First-principles data

| crystal | method | remark | result |
|---|---|---|---|
| film of P-3m1 PtTe2(0001) on P2_1/m NbSe3(10-1) | r2SCAN+rVV10 | - | interfacial work of separation 0.30 J/m2; smallest cross-interface atomic separation 3.29 Å; contact potential difference -0.28 eV |
| F-43m CdSe(110) on F-43m ZrCoBi(110) | r2SCAN+rVV10 | - | interfacial work of separation 1.66 J/m2; smallest cross-interface atomic separation 2.40 Å; interface dipole barrier 0.48 eV |
| film of Pnma HfSi(210) on Pnma Sr2Sn(100) | r2SCAN+rVV10 | this method failed a lab check: work of separation | interfacial work of separation 1.17 J/m2 |
| film of I-42m Cu2HgGeS4(110) on R-3m KErTe2(10-14) | r2SCAN+rVV10 | - | interfacial work of separation 0.50 J/m2; smallest cross-interface atomic separation 2.50 Å; interface dipole barrier 1.06 eV |
| film of P4mm BaTiO3(110) on F-43m YPtSb(110) | r2SCAN+rVV10 | - | interfacial work of separation 1.39 J/m2; smallest cross-interface atomic separation 2.17 Å; interface dipole barrier -0.33 eV |
| film of Pnma GeS(100) on Pnma MgB4(100) | r2SCAN+rVV10 | - | interfacial work of separation 0.61 J/m2; smallest cross-interface atomic separation 2.26 Å |
| P6/mmm YSi2(10-11) on Im-3m Mo(110) | r2SCAN+rVV10 | - | interfacial work of separation 3.63 J/m2; smallest cross-interface atomic separation 2.47 Å; contact potential difference -0.47 eV |
| F-43m BAs(110) on I-42d CuInSe2(110) | r2SCAN+rVV10 | - | interfacial work of separation 0.93 J/m2; smallest cross-interface atomic separation 2.03 Å; interface dipole barrier 0.34 eV |
| film of P6_3/mmc VP(10-10) on P2_1/c Ba2Bi2O5(100) | r2SCAN+rVV10 | this method failed a lab check: work of separation | interfacial work of separation 0.93 J/m2 |
| film of R-3m Bi2Se3(0001) on R-3m MgB9N(10-11) | r2SCAN+rVV10 | - | interfacial work of separation 1.24 J/m2; smallest cross-interface atomic separation 2.07 Å; interface dipole barrier 0.05 eV |
| film of Fm-3m PbSe(100) on P4_2/m PdS(001) | r2SCAN+rVV10 | - | interfacial work of separation 0.97 J/m2; smallest cross-interface atomic separation 2.41 Å; interface dipole barrier -0.98 eV |
| film of P-6m2 InSe(0001) on P4/mmm K2PdCl4(100) | r2SCAN+rVV10 | - | interfacial work of separation 0.16 J/m2; smallest cross-interface atomic separation 3.38 Å; interface dipole barrier 0.67 eV |